Computed values

SnAs4O12 [Pbcn], gap: HSE06, wavelength: 589, thickness: 500; r2SCAN with spin-orbit coupling, by independent particles and with the shift to HSE06's gap, at long wavelengths; long-wave refractive index by independent particles with spin-orbit coupling: 1.75; long-wave birefringence by independent particles with spin-orbit coupling: 0.046